Computed values

Al2Ga5P7 [R3m], neutral point defect Vac_Ga (site 5 of 5), cell size N_atoms = 42 by TASK => calculated widest gap near the Fermi level 1.758 eV, calculated gap between filled and empty levels 0.000 eV
Cd4Zn2SeTe5 [P1], Al substituting for Cd (site 3 of 4), 1 in 8 by DFT-HSE06 => calculated widest gap near the Fermi level 1.056 eV, calculated gap between filled and empty levels 0.000 eV
ilmenite-type MgSiO3, point defect Co_Mg, 1 in every 8 substituted by LAK => calculated widest gap near the Fermi level 2.077 eV, calculated gap between filled and empty levels 2.077 eV; vs experiment: undoped MgSiO3 (enstatite, Pbca): band gap = 8.8 eV (300 K, normal-incidence specular reflectance)
rhombohedral Bi2Te3 [R-3m] by DD-r²SCANH => calculated widest gap near the Fermi level 0.839 eV, calculated gap between filled and empty levels 0.839 eV; vs experiment: band gap = 0.15 eV (tellurobismuthite)